Within MACE-MPA-0 (machine-learned potential), TaW2 (I4/mmm) is found to have an incompressibility of 326 GPa.

Within GGA-PBE, AgAl$_6$ (R$\bar{3}$) is found to have a theoretical band-gap energy of 0.0 eV.

Within GGA-PBEsol, RuCoSi$_2$ (P4/mmm) is found to have an incompressibility of 256 GPa.

NbCu$_3$ (Pm$\bar{3}$m) was studied in GGA-PBEsol, where its ΔH$_f$ equals 0.4 eV/atom.